DFT results

CaLaBiO [P4/nmm] by r²SCAN+rVV10 => plasma frequency 1.22 eV, rms Fermi velocity 2.79 ×10⁵ m/s, resistivity times mean free path 99.7 ×10⁻¹⁶ Ω m², lowest plasma frequency 0.94 eV, highest plasma frequency 1.34 eV, resistivity times mean free path along best axis 85.2 ×10⁻¹⁶ Ω m²
Sr₃Pt₂Sn₂ [Pbcm] by r²SCAN => plasma frequency 1.90 eV, rms Fermi velocity 3.15 ×10⁵ m/s, resistivity times mean free path 46.6 ×10⁻¹⁶ Ω m², lowest plasma frequency 1.01 eV, highest plasma frequency 2.68 eV, resistivity times mean free path along best axis 26.5 ×10⁻¹⁶ Ω m²
Ca₂Pd₄GeSi₃ [P4̄m2] by r²SCAN => plasma frequency 5.36 eV, rms Fermi velocity 6.85 ×10⁵ m/s, resistivity times mean free path 12.0 ×10⁻¹⁶ Ω m², lowest plasma frequency 3.71 eV, highest plasma frequency 6.02 eV, resistivity times mean free path along best axis 9.19 ×10⁻¹⁶ Ω m²
La₂Pd₄AuAl₃ [P4̄m2] by r²SCAN => plasma frequency 4.44 eV, rms Fermi velocity 5.33 ×10⁵ m/s, resistivity times mean free path 14.0 ×10⁻¹⁶ Ω m², lowest plasma frequency 3.02 eV, highest plasma frequency 5.00 eV, resistivity times mean free path along best axis 10.9 ×10⁻¹⁶ Ω m²
Ca₂AgZnN [P2₁/m] by r²SCAN => plasma frequency 3.37 eV, rms Fermi velocity 5.17 ×10⁵ m/s, resistivity times mean free path 25.5 ×10⁻¹⁶ Ω m², lowest plasma frequency 1.79 eV, highest plasma frequency 5.15 eV, resistivity times mean free path along best axis 12.5 ×10⁻¹⁶ Ω m²
V₂IrB₂ [Pnnm] by r²SCAN => plasma frequency 3.42 eV, rms Fermi velocity 3.07 ×10⁵ m/s, resistivity times mean free path 13.8 ×10⁻¹⁶ Ω m², lowest plasma frequency 2.74 eV, highest plasma frequency 3.98 eV, resistivity times mean free path along best axis 9.83 ×10⁻¹⁶ Ω m²
LaPt₃Ge [I4mm] by r²SCAN => plasma frequency 3.60 eV, rms Fermi velocity 4.24 ×10⁵ m/s, resistivity times mean free path 17.3 ×10⁻¹⁶ Ω m², lowest plasma frequency 3.28 eV, highest plasma frequency 4.16 eV, resistivity times mean free path along best axis 13.3 ×10⁻¹⁶ Ω m²
SrCo2B2 [I4/mmm] by r²SCAN => plasma frequency 2.60 eV, rms Fermi velocity 4.11 ×10⁵ m/s, resistivity times mean free path 31.2 ×10⁻¹⁶ Ω m², lowest plasma frequency 2.01 eV, highest plasma frequency 2.86 eV, resistivity times mean free path along best axis 26.3 ×10⁻¹⁶ Ω m²
Sc₃Ni₇B₂ [R3̄m] by r²SCAN => plasma frequency 3.32 eV, rms Fermi velocity 2.83 ×10⁵ m/s, resistivity times mean free path 13.6 ×10⁻¹⁶ Ω m², lowest plasma frequency 3.03 eV, highest plasma frequency 3.84 eV, resistivity times mean free path along best axis 10.8 ×10⁻¹⁶ Ω m²
Y3ZnTe2 [Immm] by r²SCAN+rVV10 => plasma frequency 2.90 eV, rms Fermi velocity 4.36 ×10⁵ m/s, resistivity times mean free path 26.4 ×10⁻¹⁶ Ω m², lowest plasma frequency 2.53 eV, highest plasma frequency 3.35 eV, resistivity times mean free path along best axis 19.9 ×10⁻¹⁶ Ω m²
Pd₃RhTe₆ [R3] by r²SCAN => plasma frequency 3.50 eV, rms Fermi velocity 4.55 ×10⁵ m/s, resistivity times mean free path 19.6 ×10⁻¹⁶ Ω m², lowest plasma frequency 3.43 eV, highest plasma frequency 3.64 eV, resistivity times mean free path along best axis 18.4 ×10⁻¹⁶ Ω m²
BaAuSe₂ [P4mm] by r²SCAN+rVV10 => plasma frequency 4.37 eV, rms Fermi velocity 10.9 ×10⁵ m/s, resistivity times mean free path 29.8 ×10⁻¹⁶ Ω m², lowest plasma frequency 0.26 eV, highest plasma frequency 5.35 eV, resistivity times mean free path along best axis 19.9 ×10⁻¹⁶ Ω m²
Co₂RhIr₃ [R3̄m] by r²SCAN => plasma frequency 4.79 eV, rms Fermi velocity 3.18 ×10⁵ m/s, resistivity times mean free path 7.83 ×10⁻¹⁶ Ω m², lowest plasma frequency 2.96 eV, highest plasma frequency 5.48 eV, resistivity times mean free path along best axis 6.41 ×10⁻¹⁶ Ω m²
MgMnRh₂ [P4/mmm] by r²SCAN => plasma frequency 3.79 eV, rms Fermi velocity 3.70 ×10⁵ m/s, resistivity times mean free path 14.0 ×10⁻¹⁶ Ω m², lowest plasma frequency 3.63 eV, highest plasma frequency 3.87 eV, resistivity times mean free path along best axis 13.9 ×10⁻¹⁶ Ω m²
Cu4Au3Ga2 [C2/m] by r²SCAN => plasma frequency 7.03 eV, rms Fermi velocity 10.2 ×10⁵ m/s, resistivity times mean free path 10.5 ×10⁻¹⁶ Ω m², lowest plasma frequency 6.65 eV, highest plasma frequency 7.61 eV, resistivity times mean free path along best axis 8.97 ×10⁻¹⁶ Ω m²
La₃Ru₂Sn₇ [Cmmm] by r²SCAN => plasma frequency 2.83 eV, rms Fermi velocity 3.87 ×10⁵ m/s, resistivity times mean free path 25.8 ×10⁻¹⁶ Ω m², lowest plasma frequency 2.03 eV, highest plasma frequency 3.19 eV, resistivity times mean free path along best axis 20.8 ×10⁻¹⁶ Ω m²